Calculated properties

indium gallium arsenide In2GaAs3 in Pm, no. 6, S substitutional on As (S_As) (site 3 of 6), 1 in 12 / DFT-LDA (remark: doubtful: it includes the strain energy of another functional's geometry) / substitution energy E_sub: -0.31 eV
Nb4N5 in I4/m, C substituting for N (5-fold site), 1 in 20 / MS-B86bl (remark: doubtful: it includes the strain energy of another functional's geometry) / substitution energy E_sub: 1.33 eV